Computed values

Within r²SCAN+rVV10, La3Se4Sr (Cmmm) is found to have a Sr 4d partial density of states at the Fermi level per eV per Sr atom of 0.30, a La 5d partial density of states at the Fermi level per eV per La atom of 0.89, a La 4f partial density of states at the Fermi level per eV per La atom of 0.20 and a Se 4p partial density of states at the Fermi level per eV per Se atom of 0.062.

CEu2Fe2Ge2 (C2/m) was studied in HSE06, where its calculated VBM–CBM gap equals 0.0 eV.